DFT results

Calculations on a Zr atom occupying an Al lattice site complexed with the N vacancy in aluminum nitride (charge 0, spin 1, about Cs symmetry, nucleus: Al with 3 N at 1.89 to 1.92 Å, 2.84 Å from the atom with the most spin) with r2SCAN on HSE06 geometries (remark: the isotropic part lacks core polarization) yield an isotropic ²⁷Al hyperfine coupling a of 67.6 MHz and an axial ²⁷Al hyperfine coupling b (A∥ = a + 2b) of 7.18 MHz.
Calculations on a Hf atom occupying an Al lattice site complexed with the O vacancy in θ-aluminum oxide in C2/m (charge 0, spin 1/2, on the Al site with 6 O at a mean 1.93 Å and the O site with 3 Al at a mean 1.79 Å, about Cs symmetry, nucleus: Al with 3 O at 1.78 to 1.83 Å, 2.86 Å from the atom with the most spin, mean of 2 alike) with r2SCAN on HSE06 geometries (remark: the isotropic part lacks core polarization) yield an isotropic ²⁷Al hyperfine coupling a of 206 MHz and an axial ²⁷Al hyperfine coupling b (A∥ = a + 2b) of 15.7 MHz.